Q: What does DFT-r2SCAN give for Y3AuN [Cmcm, No. 63]?
A: The d ln M/d ln V is 1.19 and the B is 92.9 GPa.

Task: estimate the DFT-r2SCAN result for LaIrF7 [P21/c, No. 14].
Answer: second-order elastic constant C11 78.8 GPa, second-order elastic constant C12 23.4 GPa, second-order elastic constant C13 38.5 GPa, second-order elastic constant C22 40.0 GPa, second-order elastic constant C23 32.6 GPa and second-order elastic constant C33 71.5 GPa

Q: What does r2SCAN+rVV10 give for ordered W0.5Mo0.5Se0.5S1.5 [P3m1, No. 156]?
A: The electron mass m* in the basal (ab) plane is 0.45 m₀.

Task: estimate the r2SCAN+rVV10 result for TlCdSbCl6 [P312].
Answer: electron mass m* in the basal (ab) plane 1.3 m₀ and electron m* (∥ c) 0.98 m₀

Q: What does DFT-r2SCAN give for HfTiPt6 [P4/mmm]?
A: The plasma frequency ωp is 1.87 eV, the r.m.s. Fermi speed is 3.64 ×10⁵ m/s, the interconnect figure of merit ρλ is 63.5 ×10⁻¹⁶ Ω m², the ωp,min is 1.86 eV, the largest intraband plasma frequency is 1.88 eV and the ρλ product along the best axis is 62.2 ×10⁻¹⁶ Ω m².

Task: estimate the r2SCAN+rVV10 result for La8SnSb5 [I-4].
Answer: ρλ along the worst axis 28.5 ×10⁻¹⁶ Ω m²

Task: estimate the DFT-r2SCAN result for Hf2NbCo [P4/mmm, No. 123].
Answer: number of 5d electrons per hafnium atom in filled states 3.1, DOS-weighted average of E − EF over occupied Hf 5d states -2.21 eV, number of 4d electrons per niobium atom in filled states 4.3, DOS-weighted average of E − EF over occupied Nb 4d states -1.76 eV, number of 3d electrons per cobalt atom in filled states 7.8 and DOS-weighted average of E − EF over occupied Co 3d states -2.47 eV

Q: What does r2SCAN+rVV10 give for C16H18Cl2N2OZn [P-1, No. 2]?
A: The number of 2p electrons per carbon atom in filled states is 2.8, the barycentre of the filled part of the C 2p band referenced to the valence band edge Ev is -5.00 eV, the number of 2p electrons per oxygen atom in filled states is 4.1, the barycentre of the filled part of the O 2p band referenced to the valence band edge Ev is -5.18 eV, the number of 3p electrons per chlorine atom in filled states is 5.7 and the barycentre of the filled part of the Cl 3p band referenced to the valence band edge Ev is -1.75 eV.